Simulation summary

tetragonal Pt₃PdNi₄ (space group P4mm, tetragonal), (110)-oriented surface, 9.5 Å film
functional: HSE06
remark: doubtful: it includes the strain energy of another functional's geometry
specific surface energy: 1.57 J/m²

tetragonal La₅Ag₃ (space group P4/mmm, tetragonal), (110)-oriented surface, 5.3 Å film
functional: vdW-DF2
remark: doubtful: it includes the strain energy of another functional's geometry
specific surface energy: 0.80 J/m²

tetragonal LaScTiIr₂ (space group I4̄m2, tetragonal), (100)-oriented surface, 4.3 Å film
functional: r2SCAN+D3(BJ)-ATM
specific surface energy: 1.52 J/m²

monoclinic Ca₂Ir₂InSn₃ (space group Cm, monoclinic), (010)-oriented surface, 8.7 Å film
functional: HSE06
remark: doubtful: it includes the strain energy of another functional's geometry
specific surface energy: 1.17 J/m²

In4S3Se3 (space group C2), (100) surface, 9.8 Å film
functional: HSE06
specific surface energy: 0.29 J/m²

Ti5CN4 (space group I4/mmm), (110) surface, 4.2 Å film
functional: r2SCAN+rVV10
specific surface energy: 1.91 J/m²

NaLiTe (space group P4/nmm), (100) surface, 6.7 Å film
functional: PBEsol
specific surface energy: 0.45 J/m²

rhombohedral Sc₂Te₃ (space group R3̄c, rhombohedral), (0001)-oriented surface, 9.9 Å film
functional: PBEsol
specific surface energy: 0.05 J/m²

orthorhombic Ta₆WMo₅ (space group Immm, orthorhombic), (001)-oriented surface, 6.8 Å film
functional: HSE06
remark: doubtful: it includes the strain energy of another functional's geometry
specific surface energy: 3.12 J/m²

CaScSe2 (space group P4/mmm), (110) surface, 8.4 Å film
functional: HSE06
remark: doubtful: it includes the strain energy of another functional's geometry
specific surface energy: 0.35 J/m²

monoclinic RuBiAs (space group P2₁/c, monoclinic), (010)-oriented surface, 6.4 Å film
functional: SG4
remark: doubtful: it includes the strain energy of another functional's geometry
specific surface energy: 1.09 J/m²

CaHfV2O8 (space group I-4m2), (100) surface, 10.5 Å film
functional: mBEEF
remark: doubtful: it includes the strain energy of another functional's geometry
specific surface energy: 0.44 J/m²

tetragonal Y₂Pd₂In (space group P4/mbm, tetragonal), (100)-oriented surface, 3.8 Å film
functional: PET-OMAD-S (machine-learned potential)
specific surface energy: 1.30 J/m²

rhombohedral CdZn₂S₃ (space group R3m, rhombohedral), (112̄0)-oriented surface, 5.8 Å film
functional: PET-OMAD-S (machine-learned potential)
specific surface energy: 0.43 J/m²

PdNi2 (space group P-3m1), (10-11) surface, 8.8 Å film
functional: MEAM (force field)
specific surface energy: 1.71 J/m²

rhombohedral V₂RhC (space group R3m, rhombohedral), (112̄0)-oriented surface, 4.3 Å film
functional: MACE-MPA-0 (machine-learned potential)
specific surface energy: 2.83 J/m²